DFT results

1. orthorhombic Hf3Sn2S8 (hafnium tin sulfide) (Pbam): r²SCAN+rVV10 rigidity modulus 19 GPa, Young's modulus E 45 GPa
2. tetragonal Nb-Co-Ga compound NbCoGa5 (P4/mmm): BEEF-vdW total magnetic moment per atom 0.00 μ_B/atom
3. rhombohedral Li3ScO3 (lithium scandium oxide) (R-3): r²SCAN+rVV10 rigidity modulus 79 GPa, Young's modulus E 193 GPa
4. triclinic B22LiN22 (P-1): r²SCAN+rVV10 volume 8.8 Å^3/atom
5. monoclinic CdGa4In2Mg4O24P4 (C2/m), H_{i}: the study of a defect in DD-RSH-CAM (with r²SCAN+rVV10's lattice and size correction) interstitial H donor level below the CBM (DD-RSH-CAM) 0.77 eV, defect acceptor ionization energy EA − EV from DD-RSH-CAM 5.92 eV, min(ET − EV, EC − ET) for the deepest defect level in DD-RSH-CAM 0.77 eV, E_f(H_i⁺) at the VBM (DD-RSH-CAM, relative to H2 gas) -4.18 eV
6. La2Ni2Ir (Cmce): r2SCAN rigidity modulus 16 GPa, Young's modulus E 44 GPa
7. monoclinic Ca2FeAlO6 (calcium iron aluminum oxide) (P21/c): r²SCAN+U total magnetic moment per atom 0.00 μ_B/atom
8. MgCd3GeS6 (Cc), (001) surface: r2SCAN (remark: may be polar) surface energy 0.49 J/m²
9. weberite-type Ag2O7Te2: r2SCAN E_form -0.77 eV/atom
10. tetragonal ScHf4N5 (scandium hafnium nitride) (I4/m), (100) facet: r2SCAN workfunction 2.30 eV
11. rhombohedral I4La4SSe (R-3m): r²SCAN+D4 volume 35.4 Å^3/atom
12. rhombohedral Hf2Li6N8SrZr2 (R-3m): HSE06 calculated minimum direct band gap 2.69 eV, bandgap calculated with spin–orbit coupling (SOC) 1.80 eV
13. trigonal F2Ga3O6Sb (P-31c), (0001) facet: band alignment in G0W0 (on r²SCAN's bands) G0W0 ionization potential 12.30 eV, G0W0 electron affinity of the most stable surface 6.79 eV
14. antiperovskite Mg3NSb: r²SCAN+rVV10 total magnetic moment per atom 0.00 μ_B/atom
15. cubic As5O12Y3 (I-43m), (321) facet: r2SCAN (remark: may be polar) surface energy 0.78 J/m²
16. BeGa2SnAs4 (I-42m): r2SCAN total magnetic moment per atom 0.00 μ_B/atom